Computed values

IrZrY$_2$ in Pnma, wavelength: 633, thickness: 10 | r2SCAN | yellowness b* 5 | chroma C* 5 | share of sunlight that a flat surface absorbs 45 % | transmittance of daylight through a film 10 nm thick 28 % | width of the hyperbolic range of photon energy 0.00 eV | contrast of the reflectance between polarisations at 633 nm 6 points
VMg$_4$O$_5$ in R$\bar{3}$m, temperature: 300 | r²SCAN+U | share of the heat-carrying phonons' scattering that is by four-phonon collisions at 300 K by the Boltzmann equation in r2SCAN+U 11.2 % | free path beyond which half of the heat is carried at 300 K by the Boltzmann equation in r2SCAN+U 22.5 nm | rise in the lattice thermal conductivity in r2SCAN+U at 300 K with one isotope of each element 9.2 %